Q: What does PBEsol on r²SCAN+rVV10 geometries give for a shorted capacitor of polar (Pca21) Hf0.5Zr0.5O2 (001) between Si-ended CoSi2(001) electrodes (8 cation planes thick, ordered alloy, fluorite-type CoSi2 strained to fit the film, abrupt single-domain model, polarization counted from cubic fluorite, with 1/2 F added for each outermost cation at its top interface, polarized toward the top interface) (remark: not checked against measurements; the electrode is strained by up to 5.1%; includes any change in the interface's reconstruction)?
A: The energy change from the stoichiometric interface (relative to F2 at 0 K, uncorrected) is -3.24 eV per F added.